Q: What does MS2 give for beta-HfB2O5?
A: The shear modulus of a randomly oriented polycrystal is 148 GPa, the isotropic modulus of elasticity E is 370 GPa, the polycrystalline Poisson's ratio ν is 0.245, the elastic stiffness coefficient c11 is 419 GPa, the elastic stiffness coefficient c12 is 149 GPa and the elastic stiffness coefficient c13 is 112 GPa.

Q: What does r2SCAN+rVV10 give for monoclinic YbKSiS4 [P21]?
A: The μ_spin(Yb) is 0.72 μB.